DFT results

formula	system	theory	remark	minimum bond distance r_min(Cu–Cu) [Å]	maximum Cu–Cu bond length [Å]	Cu(surface)-Cl(adsorbate) bond distance [Å]
bare Cu(110)	surface Cu atom (bonded to 7 Cu, and to Cl of the adsorbate; 0.1 Å above the adsorbate-free surface's top heavy atom; one of 2 alike) beside the adsorbed product of the step SiH2Cl2 → SiH2Cl* + Cl*, coverage 0.93 per nm²	r²SCAN+rVV10	the product may have lower forms	2.48	2.57	2.24